DFT results

Calculations on double perovskite Ba2CaO6Te with r2SCAN yield a mean linear thermal expansion at 300 K of 10.6 ppm/K, a mean linear thermal expansion from 300 to 1000 K of 11.8 ppm/K, a fully quasi harmonic thermal expansion at 300 K of 11.3 ppm/K, a mean Gruneisen parameter at 300 K of 1.63, a thermal pressure at 300 K of 3.6 MPa/K and a zero point swelling of 0.68 % of volume.
Calculations on electrons in the conduction band of lead zirconate (Amm2) with r2SCAN+SOC yield a Seebeck coefficient at 300 K (doping 1e+18 per cm³) of -443 μV/K, a Seebeck coefficient at 300 K (doping 1e+19 per cm³) of -248 μV/K, a Seebeck coefficient at 300 K (doping 1e+20 per cm³) of -88 μV/K and a Seebeck coefficient at 300 K (doping 1e+21 per cm³) of -22 μV/K.